Calculated properties

Compound  Symmetry  System  Method  Remark  Result  experiment
monoclinic TiSi2O6  C2  -  DFT-LDA  -  computed band gap 4.45 eV  -
trigonal ordered W0.5Mo0.5S0.5Te1.5  P3m1  +2.4% shear, axes [11-20] and [0001]  r2SCAN meta-GGA  -  computed min. direct gap 0.687 eV  -
cubic Na3SbSe4  I-43m  -1.2% biaxial strain in the (001) plane  GW (G0W0 from PBE)  -  computed min. direct gap 2.023 eV  -
Al2O3  Pna21  +2% biaxial strain in the (001) plane  HSE06 hybrid DFT  -  computed band gap 6.60 eV  unstrained Al2O3 (phase not stated): band gap = 8.86 eV (perpendicular)
rhombohedral ZrWSiN  R3m  P = 20 GPa  DFT-LDA  -  cell volume per atom 12.7 Å3/atom  -
orthorhombic Nb2PbS  Imm2  -  SevenNet-0 (machine-learned potential)  -  bulk modulus B 138 GPa  -
Ga2AlSbAs2  P3m1  -2% uniaxial strain along [11-20]  HSEsol  doubtful: the step to a band edge, which was taken from another method's bands, may not hold here  computed band gap 0.00 eV  -
rhombohedral Ni3Se2  R32  -1% biaxial strain parallel to (0001)  DFT-LDA  -  average DOS within approximately ±0.2 eV of the Fermi level 0.408 states/eV per atom; ΔE vs. the undeformed cell 2.518 meV per atom; average in-plane stress (tensile positive) -3.039 GPa  -